Calculated properties

Compound & Case & Functional & Result \\
\hline
TS1 for aqueous HF cleavage of the W-N bond in WO$_2$(OH)-NHWO$_2$OH, a cluster for the oxidised W nitride surface & 3 further explicit waters, etchant at 1 mol/L, a path on which the metal first binds the new group; at this point: W-F forms & B3LYP-D4/C-PCM & W-N bond distance (bond to the leaving group) 2.380 angstrom; imaginary frequency (absolute value) 92 cm^-1; forming W–F bond distance 2.786 angstrom; angle between the incoming and leaving groups at the reaction center 91 degrees \\
gas-phase reaction WCl5 + Si(NH2)(OSiH3)3 → W(NHSi(OSiH3)3)Cl4 + HCl & second reactant: a molecular model of an amino group on oxide; surface modeled: silicon oxynitride & ωB97X-D3(BJ) & d(W–N) of the new bond in the first product 1.89 angstrom; W–N Mayer bond order in the first product (new bond) 1.34; Hirshfeld atomic charge of tungsten in product 1 0.57 e; r_H–Cl (new bond in product 2) 1.28 angstrom; MBO(H–Cl) for the new bond in the second product 0.99 \\